Simulation summary

Fe7Co (space group Cmmm, No. 65) | PW91 | total magnetic moment per atom 2.2 μB per atom
SrAl2HfO6 (space group Imm2, No. 44) | LDA (remark: doubtful: it includes the strain energy of another functional's geometry) | enthalpy of formation -3.6 eV atom⁻¹